DFT results

initially bare monoclinic HfO2(-111), after replacing 3.1 O per nm² by S (1.31 nm² cell) was studied in r2SCAN+rVV10, where its valence band edge of the top half of the slab, referenced to the vacuum level equals -6.26 eV and its LUMO level of the upper half of the slab relative to vacuum equals -3.38 eV.
a rearranged form of amorphous InGaZnO4 with OH, after replacing 6.9 OH per nm² by F (1.16 nm² cell) was studied in r2SCAN+rVV10 (remark: one patch of a glass that a learned potential made), where its valence band edge of the top half of the slab, referenced to the vacuum level equals -8.28 eV and its LUMO level of the upper half of the slab relative to vacuum equals -5.96 eV.
bare α-quartz SiO2(0001), closed by siloxane bridges (A = 1.44 nm² per surface cell) was studied in HSE06//r2SCAN+rVV10, where its valence band edge of the top half of the slab, referenced to the vacuum level equals -9.74 eV and its LUMO level of the upper half of the slab relative to vacuum equals -1.36 eV.
Within r2SCAN+rVV10, hydroxylated anatase-phase TiO2(001) at a terminal OH density of 4.7 nm⁻² (A = 1.28 nm² per surface cell) is found to have a valence band edge of the top half of the slab, referenced to the vacuum level of -7.97 eV and a LUMO level of the upper half of the slab relative to vacuum of -5.15 eV.